DFT results

UNbO5 (space group P222_1, no. 17) by r2SCAN+U -> electron effective mass 2.10 m₀
pyrite-type ZnS2 by r²SCAN -> absolute value of the nuclear quadrupole coupling constant of sulfur 39.1 MHz, S NQR frequency ν_NQR (highest line) 19.5 MHz
Sr2RuNbO6 (space group P4/mmm, no. 123) by r²SCAN -> minimum Nb–O interatomic distance 1.94 Å, minimum Ru–O interatomic distance 2.00 Å, minimum Sr–O interatomic distance 2.69 Å
Sr2CaV2O8 (space group R-3m, no. 166) by r2SCAN+SOC -> SOC-induced valence-band spin splitting 0.00 meV, VB spin-splitting coefficient α 0.00 eV Å, conduction-band spin splitting Δ_c 0.00 meV, k-linear conduction-band spin-splitting coefficient 0.00 eV Å
YNi2Sn2 (space group C2/m, no. 12) by r²SCAN -> C11 150 GPa, C12 68.7 GPa, C13 94.1 GPa, C22 132 GPa, C23 88.6 GPa, C33 138 GPa
V2AuGa (space group P4/mmm, no. 123) by r²SCAN -> DOS at the Fermi level 0.35 per eV per atom
LaIrAl2 (space group R-3m, no. 166) by r²SCAN -> abs. cross section per particle volume (small sphere in water, 400–700 nm) 23 μm²/μm³, abs. cross section per particle volume (small sphere in water, 700–1350 nm) 5.7 μm²/μm³
La2O2(SO4) (space group C2/c, no. 15) by HSE06 -> calculated electronic band gap 6.80 eV; vs experiment: band gap = 5.3 eV (monoclinic)